Calculated properties

formula, space group, system, theory, remark, surface energy γ [J m⁻²]
Y4Sb3O12(AsO4), C2, (110) surface, r2SCAN, -, 1.29
TiOsIrAl, F-43m, (331) facet, r2SCAN, may be polar, 3.26
Ti3SnO7, P21/m, (100) surface, r2SCAN, -, 0.63
TaNb6Al, Pm-3, (111) facet, r2SCAN, -, 2.55
Tl3VSe4, I-43m, (221) facet, r2SCAN, perhaps lowered by a distortion, 0.21
MgGa2SnAs4, I-42m, (110) facet, r2SCAN+rVV10, -, 0.78
Cs4Te2Se3S, P1, (001) facet, r2SCAN+rVV10, -, 0.26
Zr2OsPtSb2, I-42d, (110) facet, r2SCAN, -, 1.70
Mo2SiAs, P-6m2, (11-24) facet, PBEsol, -, 2.34
Li2W4O8I3Br7, P-1, (100) surface, r2SCAN+rVV10, -, 0.12
AlVO2(OH)2, C2/m, (100) surface, r2SCAN+rVV10, -, 0.67
Zn2AuInTe4, I-4, (102) facet, r2SCAN, -, 0.26
MgZn4InAlO8, R3m, (10-11) facet, r2SCAN, -, 1.16
Ba2LaAg5Se6, C2/m, (31-1) facet, r2SCAN+rVV10, -, 0.56
ScHfAu2, Fm-3m, (111) facet, r2SCAN, -, 1.46
Mg5Te4S, I-4m2, (100) surface, r2SCAN+rVV10, -, 0.49